Simulation summary

formula & space group & system & theory & remark & average electron effective mass [m0] \\
\hline
CO$_{2}$ & R$\bar{3}$c, no. 167 & at 1 GPa & r2SCAN+D3(BJ) & - & 0.70 \\
CdZn5Se4Te2 & P31m & -1.6% biaxial strain in the (0001) plane & DFT (r2SCAN) & - & 0.13 \\
N & C2/m & - & GLLB-SC & doubtful: the differences between the cells may be largely numerical noise or rounding & 2.50 \\
KTlI$_{2}$ & R$\bar{3}$m, no. 166 & at 6 GPa & vdW-DF-cx & doubtful: it relaxed to a cell whose proportions differ from the given one's by over 8% & 0.77 \\